Computed values

Calculations on a Ga atom (bonded to 5 O; 2.42 Å from the defect) at interstitial H (charge -1; as H on metal; nearest metals Ga at 1.6 Å, Ga at 2.3 Å, Ga at 2.4 Å, Ga at 2.9 Å and In at 3.2 Å) in a-In-Ga-O (cation ratio In:Ga = 1:5) with r²SCAN (remark: not checked against measurements; a learned potential made the glass; usually not the lowest form at this charge; without the cell's charged background, about 0.2 eV higher per unit of positive charge; with the core hole its sign may differ) yield an initial-state Ga 1s core-level shift (CLS) from the mean Ga binding energy in the defect-free film of 0.37 eV and an initial-state gallium 1s core-electron binding energy minus that of the same atom without the defect of 0.19 eV.

Calculations on a Ga atom (with a share of the trapped electrons; neighbours O at 1.91, 1.94 and 1.95 Å; nearest metal In at 2.72 Å; 3.99 Å from the defect) at an O vacancy holding one H (charge -1; as H on metal; the missing O was bonded to 2 In and 1 Ga; nearest metals Ga at 1.9 Å, In at 2.1 Å, In at 2.3 Å, In at 3.2 Å and Ga at 3.3 Å) in a-In-Ga-O (cation ratio In:Ga = 2:1) with r²SCAN (remark: not checked against measurements; a learned potential made the glass; metals trap two of the electrons, and in HSE06 such forms are almost never as stable as charge +1; without the cell's charged background, about 0.2 eV higher per unit of positive charge; with the core hole its sign may differ) yield an initial-state Ga 1s core-level shift (CLS) from the mean Ga binding energy in the defect-free film of 0.23 eV and an initial-state gallium 1s core-electron binding energy minus that of the same atom without the defect of -0.05 eV.

With r²SCAN, we obtain for a Ga atom (bonded to 4 O; to 5 O without the defect; 2.33 Å from the defect) at interstitial H (charge -1; as a hydroxyl; nearest metals Ga at 2.3 Å, Ga at 2.5 Å, Ga at 2.5 Å, Ga at 2.9 Å and In at 3.3 Å) in a-In–Ga–Zn–O with cation ratio In:Ga:Zn = 1:4:1 (remark: not checked against measurements; a learned potential made the glass; metals trap two of the electrons, and in HSE06 such forms are almost never as stable as charge +1; includes a lasting rearrangement of the glass; without the cell's charged background, about 0.2 eV higher per unit of positive charge; with the core hole its sign may differ) an initial-state Ga 1s core-level shift (CLS) from the mean Ga binding energy in the defect-free film of -0.15 eV and an initial-state gallium 1s core-electron binding energy minus that of the same atom without the defect of -0.19 eV.

With r²SCAN, we obtain for a Ga atom (with a share of the trapped electrons; neighbours O at 1.88, 1.88 and 1.95 Å; nearest metal Ga at 2.50 Å; 1.79 Å from the defect) at an O vacancy with one H 2.3 Å away (charge -1; as H on metal; the missing O was bonded to 2 Ga and 1 Zn; the metals nearest to the vacant site are Ga at 1.6 Å, Ga at 1.8 Å, Zn at 2.5 Å, Zn at 2.9 Å and Zn at 3.3 Å) in a-Ga-Zn-O (cation ratio Ga:Zn = 1:5) (remark: not checked against measurements; a learned potential made the glass; metals trap two of the electrons, and in HSE06 such forms are almost never as stable as charge +1; without the cell's charged background, about 0.2 eV higher per unit of positive charge; with the core hole its sign may differ) an initial-state Ga 1s core-level shift (CLS) from the mean Ga binding energy in the defect-free film of 0.12 eV and an initial-state gallium 1s core-electron binding energy minus that of the same atom without the defect of -0.07 eV.

With r²SCAN, we obtain for a Ga atom (neighbours O at 1.82, 1.83, 1.85 and 1.88 Å; nearest metal In at 3.04 Å) in a-In–Ga–Zn–O with cation ratio In:Ga:Zn = 4:1:1 (pristine, quenched model 7) (remark: not checked against measurements; a learned potential made the glass) an initial-state Ga 1s core-level shift (CLS) from the mean Ga binding energy in the defect-free film of -0.35 eV.

With r²SCAN, we obtain for a Ga atom (bonded to 4 O; 2.98 Å from the defect) at interstitial H (charge -1; as H on metal; nearest metals Zn at 1.7 Å, Ga at 1.8 Å, In at 2.6 Å, Ga at 3.0 Å and Zn at 3.0 Å) in a-In–Ga–Zn–O with cation ratio In:Ga:Zn = 2:1:3 (remark: not checked against measurements; a learned potential made the glass; usually not the lowest form at this charge; without the cell's charged background, about 0.2 eV higher per unit of positive charge; with the core hole its sign may differ) an initial-state Ga 1s core-level shift (CLS) from the mean Ga binding energy in the defect-free film of 0.06 eV and an initial-state gallium 1s core-electron binding energy minus that of the same atom without the defect of -0.06 eV.

With r²SCAN, we obtain for a Ga atom (neighbours O at 1.75, 1.76 and 1.79 Å; nearest metal Ga at 2.95 Å; 2.86 Å from the defect) at an O vacancy (charge +2; the missing O was bonded to 2 Ga and 1 Zn; nearest metals Zn at 2.0 Å, Ga at 2.2 Å, Ga at 2.9 Å, Zn at 3.3 Å and Ga at 3.5 Å) in a-Ga-Zn-O (cation ratio Ga:Zn = 1:1) (remark: not checked against measurements; a learned potential made the glass; without the cell's charged background, about 0.2 eV higher per unit of positive charge; with the core hole its sign may differ) an initial-state Ga 1s core-level shift (CLS) from the mean Ga binding energy in the defect-free film of 1.08 eV and an initial-state gallium 1s core-electron binding energy minus that of the same atom without the defect of 1.25 eV.

With r²SCAN, we obtain for a Ga atom (bonded to 4 O; 3.59 Å from the defect) at interstitial H (charge -1; as a hydroxyl; nearest metals Ga at 2.4 Å, Zn at 2.7 Å, Ga at 2.7 Å, Ga at 3.0 Å and Zn at 3.1 Å) in amorphous Ga-Zn oxide (Ga:Zn = 2:1) (remark: not checked against measurements; a learned potential made the glass; metals trap two of the electrons; without the cell's charged background, about 0.2 eV higher per unit of positive charge; with the core hole its sign may differ) an initial-state Ga 1s core-level shift (CLS) from the mean Ga binding energy in the defect-free film of -0.01 eV and an initial-state gallium 1s core-electron binding energy minus that of the same atom without the defect of 0.05 eV.

Calculations on a Ga atom (neighbours O at 1.84, 1.99, 2.12 and 2.15 Å; H at 1.58 Å; nearest metal Ga at 2.94 Å; 1.58 Å from the defect) at an O vacancy holding one H (charge +1; as H on metal; the missing O was bonded to 3 Ga; nearest metals Ga at 1.9 Å, Ga at 2.3 Å, Ga at 2.7 Å, Ga at 2.9 Å and Ga at 2.9 Å) in a-In-Ga-O (cation ratio In:Ga = 1:2) with r²SCAN (remark: not checked against measurements; a learned potential made the glass; without the cell's charged background, about 0.2 eV higher per unit of positive charge; with the core hole its sign may differ) yield an initial-state Ga 1s core-level shift (CLS) from the mean Ga binding energy in the defect-free film of 0.07 eV and an initial-state gallium 1s core-electron binding energy minus that of the same atom without the defect of -0.04 eV.

Calculations on a Ga atom (bonded to 4 O; 2.90 Å from the defect) at an O vacancy with one H 2.9 Å away (charge -1; as H on metal; the missing O was bonded to 1 In and 2 Ga; the metals nearest to the vacant site are Ga at 1.4 Å, Ga at 1.6 Å, In at 2.2 Å, Ga at 2.8 Å and Ga at 3.5 Å) in a-In–Ga–Zn–O with cation ratio In:Ga:Zn = 2:3:1 with r²SCAN (remark: not checked against measurements; a learned potential made the glass; metals trap two of the electrons, and in HSE06 such forms are almost never as stable as charge +1; without the cell's charged background, about 0.2 eV higher per unit of positive charge; with the core hole its sign may differ) yield an initial-state Ga 1s core-level shift (CLS) from the mean Ga binding energy in the defect-free film of -0.12 eV and an initial-state gallium 1s core-electron binding energy minus that of the same atom without the defect of -0.41 eV.

With r²SCAN, we obtain for a Ga atom (bonded to 4 O; 3.59 Å from the defect) at an O vacancy holding one H (charge +1; as H on metal; the missing O was bonded to 3 Ga; nearest metals Ga at 1.8 Å, Ga at 2.2 Å, Ga at 2.3 Å, Ga at 3.1 Å and Ga at 3.6 Å) in amorphous Ga2O3 (remark: not checked against measurements; a learned potential made the glass; without the cell's charged background, about 0.2 eV higher per unit of positive charge; with the core hole its sign may differ) an initial-state Ga 1s core-level shift (CLS) from the mean Ga binding energy in the defect-free film of 0.18 eV and an initial-state gallium 1s core-electron binding energy minus that of the same atom without the defect of 0.02 eV.

Calculations on a Ga atom (bonded to 5 O; 3.75 Å from the defect) at an O vacancy with one H 2.3 Å away (charge -1; as H on metal; the missing O was bonded to 2 In and 2 Zn; the metals nearest to the vacant site are Zn at 1.6 Å, In at 1.8 Å, Zn at 1.9 Å, In at 2.3 Å and Ga at 3.4 Å) in amorphous phase of InGaZnO4 (270 K/ps quench) with r²SCAN (remark: not checked against measurements; a learned potential made the glass; it may ionize in a larger cell; metals trap two of the electrons, and in HSE06 such forms are almost never as stable as charge +1; without the cell's charged background, about 0.2 eV higher per unit of positive charge; with the core hole its sign may differ) yield an initial-state Ga 1s core-level shift (CLS) from the mean Ga binding energy in the defect-free film of -0.26 eV and an initial-state gallium 1s core-electron binding energy minus that of the same atom without the defect of -0.02 eV.

Calculations on a Ga atom (neighbours O at 1.83, 1.84, 1.84 and 1.92 Å; nearest metal Ga at 2.81 Å; 3.63 Å from the defect) at interstitial H (charge +1; as a hydroxyl; nearest metals Ga at 2.3 Å, Ga at 2.4 Å, Ga at 2.7 Å, Ga at 2.9 Å and Ga at 3.0 Å) in a-Ga-Zn-O (cation ratio Ga:Zn = 5:1) with r²SCAN (remark: not checked against measurements; a learned potential made the glass; without the cell's charged background, about 0.2 eV higher per unit of positive charge; with the core hole its sign may differ) yield an initial-state Ga 1s core-level shift (CLS) from the mean Ga binding energy in the defect-free film of -0.22 eV and an initial-state gallium 1s core-electron binding energy minus that of the same atom without the defect of -0.47 eV.

Calculations on a Ga atom (neighbours O at 1.82, 1.86 and 1.93 Å; H at 1.56 Å; nearest metal Zn at 2.84 Å; 1.56 Å from the defect) at an O vacancy holding one H (charge -1; as H on metal; the missing O was bonded to 1 In, 1 Ga and 1 Zn; nearest metals Ga at 1.8 Å, Zn at 2.5 Å, In at 2.6 Å, Zn at 3.0 Å and In at 3.5 Å) in a-In–Ga–Zn–O with cation ratio In:Ga:Zn = 4:2:3 with r²SCAN (remark: not checked against measurements; a learned potential made the glass; it may ionize in a larger cell; metals trap two of the electrons, and in HSE06 such forms are almost never as stable as charge +1; without the cell's charged background, about 0.2 eV higher per unit of positive charge; with the core hole its sign may differ) yield an initial-state Ga 1s core-level shift (CLS) from the mean Ga binding energy in the defect-free film of 0.45 eV and an initial-state gallium 1s core-electron binding energy minus that of the same atom without the defect of 0.46 eV.

With r²SCAN, we obtain for a Ga atom (bonded to 4 O; 2.58 Å from the defect) at interstitial H (charge +1; as a hydroxyl; nearest metals Zn at 2.4 Å, Ga at 2.6 Å, Zn at 2.6 Å, Zn at 2.7 Å and In at 2.8 Å) in amorphous In-Ga-Zn oxide (In:Ga:Zn = 5:1:6) (remark: not checked against measurements; a learned potential made the glass; without the cell's charged background, about 0.2 eV higher per unit of positive charge; with the core hole its sign may differ) an initial-state Ga 1s core-level shift (CLS) from the mean Ga binding energy in the defect-free film of -0.09 eV and an initial-state gallium 1s core-electron binding energy minus that of the same atom without the defect of 0.09 eV.

Calculations on a Ga atom (bonded to 4 O; 2.99 Å from the defect) at an O vacancy (charge 0; the missing O was bonded to 3 In; nearest metals In at 1.6 Å, In at 2.2 Å, In at 2.6 Å, In at 2.8 Å and Ga at 3.0 Å) in a-In-Ga-O (cation ratio In:Ga = 3:1) with r²SCAN (remark: not checked against measurements; a learned potential made the glass; with the core hole its sign may differ) yield an initial-state Ga 1s core-level shift (CLS) from the mean Ga binding energy in the defect-free film of 0.05 eV and an initial-state gallium 1s core-electron binding energy minus that of the same atom without the defect of 0.00 eV.

Calculations on a Ga atom (bonded to 4 O; 2.71 Å from the defect) at an O vacancy holding one H (charge +1; as H on metal; the missing O was bonded to 3 In and 1 Ga; nearest metals In at 2.5 Å, In at 2.5 Å, In at 2.7 Å, Ga at 2.7 Å and In at 3.0 Å) in a-In-Ga-O (cation ratio In:Ga = 1:1) with r²SCAN (remark: not checked against measurements; a learned potential made the glass; includes a lasting rearrangement of the glass; without the cell's charged background, about 0.2 eV higher per unit of positive charge; with the core hole its sign may differ) yield an initial-state Ga 1s core-level shift (CLS) from the mean Ga binding energy in the defect-free film of -0.42 eV and an initial-state gallium 1s core-electron binding energy minus that of the same atom without the defect of -0.29 eV.

Calculations on a Ga atom (bonded to 4 O; 3.16 Å from the defect) at an O vacancy with one H 2.9 Å away (charge -1; as H on metal; the missing O was bonded to 1 In, 1 Ga and 2 Zn; the metals nearest to the vacant site are Ga at 1.7 Å, In at 1.9 Å, Zn at 2.2 Å, Zn at 2.3 Å and In at 3.6 Å) in a-In–Ga–Zn–O with cation ratio In:Ga:Zn = 3:2:1 with r²SCAN (remark: not checked against measurements; a learned potential made the glass; it may ionize in a larger cell; metals trap two of the electrons, and in HSE06 such forms are almost never as stable as charge +1; without the cell's charged background, about 0.2 eV higher per unit of positive charge; with the core hole its sign may differ) yield an initial-state Ga 1s core-level shift (CLS) from the mean Ga binding energy in the defect-free film of 0.34 eV and an initial-state gallium 1s core-electron binding energy minus that of the same atom without the defect of -0.11 eV.

With r²SCAN, we obtain for a Ga atom (bonded to 4 O; 3.96 Å from the defect) at an O vacancy (charge 0; the missing O was bonded to 1 In and 2 Ga; nearest metals In at 1.6 Å, Ga at 1.7 Å, Ga at 2.2 Å, Zn at 3.4 Å and Zn at 3.5 Å) in amorphous In-Ga-Zn oxide (In:Ga:Zn = 2:1:1) (remark: not checked against measurements; a learned potential made the glass; with the core hole its sign may differ) an initial-state Ga 1s core-level shift (CLS) from the mean Ga binding energy in the defect-free film of 0.00 eV and an initial-state gallium 1s core-electron binding energy minus that of the same atom without the defect of -0.31 eV.